DFT results

| formula | case | functional | remark | ¹¹⁵In nuclear quadrupole coupling constant (C_Q) [MHz] |
|---|---|---|---|---|
| InGaZnO4 (amorphous) | In atom (bonded to 5 O; 3.75 Å from the defect) at an O vacancy (charge 0; the missing O was bonded to 2 In and 1 Ga; nearest metals Ga at 1.7 Å, In at 1.9 Å, In at 2.7 Å, In at 3.5 Å and In at 3.6 Å) | HSE06 on r2SCAN geometries | such values missed their lab check, which had only other elements; a learned potential made the glass | -184 |